## Ru4RhPt3 (P4mm, tetragonal)
PET-OMAD-S (machine-learned potential) results
energy of formation: 0.04 eV/atom

## monoclinic Sr2SiO4
TPSS results
remark: doubtful: it includes the strain energy of another functional's geometry
energy of formation: -3.10 eV/atom
measured: formation enthalpy -2329 kJ/mol (monoclinic)

## Mg5AgIn4 (P4/mmm)
r2SCAN meta-GGA results
energy of formation: -0.14 eV/atom

## Cs2MgSn (Cmcm, orthorhombic)
SCAN results
remark: doubtful: it includes the strain energy of another functional's geometry
energy of formation: -0.23 eV/atom